WRe (Cmmm), -2% biaxial strain in the (100) plane by SevenNet-l3i5 (machine-learned potential) (remark: without LO-TO splitting) -> highest-frequency Γ mode without LO–TO splitting 223 cm-1
Co3Pt2Ni3 (P4mm, no. 99) by PET-OMat-S (machine-learned potential) (remark: without LO-TO splitting) -> highest-frequency Γ mode without LO–TO splitting 239 cm-1